With HISS+SOC, we obtain for the (100) surface of LaRuCoB2 (I-4m2) (7.5 Å film) (remark: doubtful: it includes the strain energy of another functional's geometry) a surface energy of 2.39 J/m2. With TM, we obtain for the Ir3Ru(111) surface (Pm-3m, #221) (t_film = 8.8 Å) (remark: doubtful: it includes the strain energy of another functional's geometry) a surface energy of 3.01 J/m2. Calculations on the (101) surface of MoPt5Cu4 (P4/mmm) (5.4 Å film) with DFT-HSE06 (remark: doubtful: it includes the strain energy of another functional's geometry) yield a surface energy of 1.91 J/m2. Calculations on the PtRh2(100) surface (I4/mmm, #139) (t_film = 5.4 Å) with DFT-HSE06 (remark: doubtful: it includes the strain energy of another functional's geometry) yield a surface energy of 2.48 J/m2.